In the lab, CdGeAs2 (I-42d) shows a band gap of 0.54 eV (298 K). Calculations on chalcopyrite cadmium germanium arsenide with mBJ yield a calculated widest DOS gap near the Fermi level E$_{F}$ of 0.520 eV and a calculated HOMO-LUMO gap of 0.520 eV.
With DFT (LDA), we obtain for the (0001) surface of SiSn (space group R-3m) (20.6 Å film, hydrogen-capped) a distance between the slab's top and bottom atomic planes, not counting H of 17.68 Å and a shortest distance between non-H atoms of 2.331 Å.
With DFT-PBE, we obtain for TiNb$_{2}$CN$_{2}$ (space group Imm2, no. 44) a calculated band-gap energy of 0.0 eV.
Calculations on TaV3P4 (space group Cm) with DFT (LDA) (remark: doubtful: it includes the strain energy of another functional's geometry) yield an E$_{form}$ of -0.9 eV atom⁻¹.
Calculations on a (001)-oriented surface of Mo$_{2}$Re (space group Fmmm, no. 69) (slab thickness = 19.9 Å) with revPBE yield a WF of 4.6 eV.
With r2SCAN+rVV10, we obtain for SnPb$_{3}$O$_{4}$ (space group I4mm, no. 107) a directional harmonic mean hole mass ⟨1/m$_{h}$*⟩⁻¹ of 3.407 m0.
With DFT-r2SCAN, we obtain for a Cu atom occupying a Mg lattice site in magnesium fluoride (space group Pa$\bar{3}$, no. 205) (25% Cu-doped) a total magnetization of the cell of 1 μ_B and a maximum local spin moment of 0.785 μ_B.
With DFT-PBEsol, we obtain for Ge$_{3}$C (space group P$\bar{4}$m2, no. 115) an average volume per atom of 17 A^3/atom.
Calculations on a Pb atom occupying an In lattice site (site 4 of 4) in Pd$_{2}$In$_{2}$Bi (space group P3m1, no. 156) (25% Pb-doped) with DFT-PBE yield a DOS within ~0.4 eV of E$_{F}$ of 0.458 states/eV per atom.
Calculations on a (010)-oriented surface of ordered TiSi$_{0.5}$Ge$_{0.5}$ (space group C2/m, no. 12) (slab thickness = 7.3 Å) with DFT-PBE yield a γ$_{surf}$ of 1.6 J/m2.
Calculations on the (11-20) surface of CoAg (space group P-6m2) (9.2 Å film) with DFT (LDA) yield a calculated band-gap energy of 0.0 eV.
With HSE06+D3(BJ), we obtain for a (11$\bar{2}$0)-oriented surface of CuPt-ordered In$_{0.5}$Ga$_{0.5}$Sb (slab thickness = 6.7 Å) an ionization potential (IP) of 4.9 eV.
With DFT-PBE, we obtain for orthorhombic TiNiSi (space group Pnma, no. 62) a DOS within ~0.4 eV of E$_{F}$ of 0.525 states/eV per atom.
In experiments on bulk Na3Sb (α, P63/mmc), the band gap is 1.1 eV. With DFT-HSE06, we obtain for a (0001)-oriented surface of Na3As-type sodium antimonide (slab thickness = 14.2 Å) a calculated band-gap energy of 1.1 eV.
With DFT-PBEsol, we obtain for an In atom occupying an Al lattice site in PtCuAl$_{4}$ (space group I422, no. 97) (6.25% In-doped) a DOS within ~0.4 eV of E$_{F}$ of 0.377 states/eV per atom.
Calculations on L10-ordered MnGa with SevenNet-0 (machine-learned potential) yield an average volume per atom of 13 A^3/atom.